Simulation summary

compound  space group  theory  volume [A^3/atom]
SrAu2GeS4  I222  GGA-PBE  25.6